Simulation summary

Calculations on the reaction MoO2Cl2 → MoO2Cl* + Cl* at a full inhibitor layer of acetylacetone (enol) (bound by Hacac + OH* → C5H7O2* + H2O; 3.3 per nm²), less one molecule per cell, on a-HfO2 (6.7 OH/nm²) (at a gas pressure of 10 Pa, in a 1.19 nm² simulation cell) with transition-state theory on HSE06-D3(BJ)//r2SCAN+rVV10 (remark: not checked against measurements; from a constrained structure, not a true saddle; one patch of a glass that a learned potential made; the inhibitors move aside, over an unknown barrier; the top may be a constrained point on the way into the layer; the top of the way in, as none of the reaction's own was located; with estimated vibrations) yield a log10 of the rate constant of the reaction from the adsorbed state in s⁻¹ (400 °C) of 5.0.